DFT results

- Sc4CoIn3 (P4/mmm, #123): r2SCAN Co local moment 1.59 μ_B
- RhSbF6 (Fm-3m, #225): r2SCAN calculated electronic band gap 1.92 eV
- ScMg2Ag (Cmcm, #63): r2SCAN (remark: metallic, and in good metals electrons carry most of the heat) B/G 2.43, vl 4.81 km s⁻¹, shear wave velocity 2.48 km s⁻¹, average acoustic velocity 2.78 km s⁻¹, θ_Debye 299 K, κph,min 0.71 W/(m K)
- La2MnIr3Sb4 (P-4m2, #115): r2SCAN ρλ along the worst axis 51.4 ×10⁻¹⁶ Ω m², degree of transport spin polarisation 22 %
- LaAgSe2 (P21/c, #14): r2SCAN+rVV10 me* 0.37 m_0
- BaCa2Au9 (R-3m, #166): r2SCAN reflectance at 450 nm 49 %, reflectance at 550 nm 57 %, reflectance at 633 nm 72 %, reflectance at 650 nm 73 %
- Ca4IrZn (C2/c): r2SCAN bulk modulus 30 GPa
- Ba2BiCu2S5 (C2/m, #12): r2SCAN ε1 at 633 nm 6.1, imaginary part of the relative permittivity at 633 nm 0.66
- La5AgTe8 (I-4, #82): r2SCAN+rVV10 heat of formation -1.66 eV per atom
- Ba2SrCaSb2O (Immm, #71): r2SCAN+rVV10 ΔE_hull 9 meV/atom, E_coh 4.33 eV per atom, ρ_calc 5.00 g/cm3, formation energy with SOC -1.894 eV per atom
- Sn2SeS3 (Cm, #8): HSE06 calculated smallest direct gap 2.00 eV, calculated band gap in the presence of spin-orbit coupling 1.79 eV, calculated lowest direct bandgap including spin-orbit interaction 1.95 eV
- Mn3Ni3As2P (P-62m, #189): r2SCAN shear modulus 60.7 GPa, Young's modulus of elasticity 156 GPa, lateral contraction ratio ν 0.29, ρ_calc 7.35 g/cm3, bulk modulus 121 GPa, AU 0.11
- La2PtCuGe2 (P-6m2): r2SCAN width of the energy range where the principal components of Re ε differ in sign 0.00 eV, mean imaginary part of the interband dielectric function from 800 to 2500 nm 35
- Ba2Zn3 (R-3m, #166): r2SCAN ⟨V_Bader⟩(Ba) 32.6 Å3, ⟨V_Bader⟩(Zn) 34.1 Å3
- RbCe2CuS4 (Cmcm, #63): r2SCAN+rVV10 shifted to the HSE06 gap zero-frequency electronic refractive index 2.26, ion-clamped dielectric constant 5.10, n at 589 nm 2.39, long-wavelength Δn 0.111, birefringence Δn at 589 nm 0.134, photon energy hν at the 1 per micron onset of direct absorption 2.42 eV
- YNi3Si2 (C2/m, #12): r2SCAN volume magnetization μ0M 0.044 T, P(EF) 0.0 %
- NaBeBO3 (P-1, #2): r2SCAN shortest B–O distance 1.36 angstrom, shortest Be–O distance 1.58 angstrom, shortest Na–O distance 2.25 angstrom
- Zr2Pt3Zn (P4mm, #99): r2SCAN wavelength at the reflectance minimum 700 nm, dip reflectance 43 %
- ZnPt3O8 (R-3m, #166): r2SCAN+rVV10 volume magnetization μ0M 0.17 T, P(EF) -100 %
- Ni5Ga3 (Cmmm, #65): r2SCAN elastic constant C11 235 GPa, elastic constant C12 159 GPa, elastic constant C13 169 GPa, elastic constant C22 269 GPa, elastic constant C23 128 GPa, elastic constant C33 276 GPa
- BaLaIr4Ge4 (P4/mmm, #123): r2SCAN heat of formation -0.76 eV per atom
- Mg5Pd2Sn2 (Cmce, #64): r2SCAN volume-specific absorption cross-section σ_abs/V of a small sphere in H₂O (400–700 nm) 14 μm²/μm³, volume-specific absorption cross-section σ_abs/V of a small sphere in H₂O (700–1350 nm) 2.9 μm²/μm³
- Na5Al3F14 (P4/mnc): r2SCAN calculated smallest direct gap 7.83 eV
- BeHfTe (Cmcm, #63): r2SCAN+rVV10 mean atomic volume 20.0 Å3/atom